Computed values

## Sn2TiSe4Te2 (C2/m), at 4.5 GPa
r2SCAN+D3(BJ) results
density of states N(E) averaged over approximately EF ± 0.2 eV: 0.325 states/eV per atom

## W2Mo2Si7Ge (I4mm), at 3 GPa
r2SCAN+SOC results
density of states N(E) averaged over approximately EF ± 0.4 eV: 0.104 states/eV per atom

## Cd2PCl2 (C2/m, No. 12)
r2SCAN results
theoretical density: 4.446 g/cm3
average nearest-neighbor distance ⟨dNN⟩: 2.443 angstrom
a-axis length: 8.865 angstrom
lattice parameter b: 7.978 angstrom
c lattice constant: 7.660 angstrom
angle between the a and c axes of the conventional cell: 115.7 °

## ZnHg5Te6 (I222)
PBEsol results
formation energy from the elements: -0.11 eV atom⁻¹